Q: What does r²SCAN+rVV10 give for the orthorhombic YGe(001)/trigonal CaSb2O6(10-12) interface (remark: this method failed a lab check: work of separation)?
A: The ideal work of separation is 2.32 J/m2.

Task: estimate the r²SCAN+rVV10 result for the rhombohedral MgB9N(10-11)/hexagonal MoSe2(0001) interface, coincidence cell 2.
Answer: ideal work of separation 0.514 J/m2, minimum interfacial distance 2.30 Å and dipole-induced potential shift at the interface 0.370 eV

Q: What does r²SCAN+rVV10 give for Fd-3m Co3O4(100) on P4mm BaTiO3(100)?
A: The ideal work of separation is 2.41 J/m2, the minimum interfacial distance is 1.78 Å and the dipole-induced potential shift at the interface is -0.599 eV.

Q: What does r²SCAN+rVV10 give for the cubic Na(110)/hexagonal TiSe(10-10) interface?
A: The ideal work of separation is 0.686 J/m2, the minimum interfacial distance is 2.86 Å and the V_CPD is -1.03 eV.

Task: estimate the r²SCAN+rVV10 result for the tetragonal Sn(100)/hexagonal MnSb(10-10) interface.
Answer: ideal work of separation 0.962 J/m2, minimum interfacial distance 2.73 Å and V_CPD -0.617 eV

Task: estimate the r²SCAN+rVV10 result for the cubic Al(100)/orthorhombic Nb2B3(010) interface.
Answer: ideal work of separation 3.86 J/m2, minimum interfacial distance 2.51 Å and V_CPD 0.274 eV

Task: estimate the r²SCAN+rVV10 result for the monoclinic ZrTe3(001)/hexagonal MoN(10-10) interface.
Answer: ideal work of separation 0.794 J/m2, minimum interfacial distance 2.71 Å and V_CPD 0.285 eV

Q: What does r²SCAN+rVV10 give for the tetragonal HfO2(001)/cubic YN(100) interface?
A: The ideal work of separation is 1.47 J/m2, the minimum interfacial distance is 2.23 Å and the dipole-induced potential shift at the interface is 1.82 eV.